First-principles data

Formula & Case & Functional & ¹³C isotropic hyperfine parameter a_iso [MHz] & Dipolar part of the ¹³C hyperfine interaction, (A∥ − A_iso)/2 [MHz] & Spin density integrated over the atom's Voronoi cell [electrons] \\
\hline
4H-carborundum & C-vacancy pair (C_Si–V_Si), 4H polytype, charge -3, spin 1/2, on the hexagonal site of Si and the quasi-cubic site of Si, about Cs symmetry, nucleus: C with 1 C at 1.69 Å and 3 Si at 1.92 to 1.95 Å, 2.74 Å from the atom with the most spin & DD-PBE0 on HSE06 geometries & 20.9 & 4.48 & 0.041 \\
cubic diamond (carbon) & Mg at a substitutional site (Mg_C), charge 0, spin 1, about C3v symmetry, nucleus: C with 3 C at 1.48 to 1.49 Å and 1 Mg at 1.86 Å, with the most spin, mean of 3 alike & DD-PBE0 on HSE06 geometries & 27.1 & 25.2 & 0.404 \\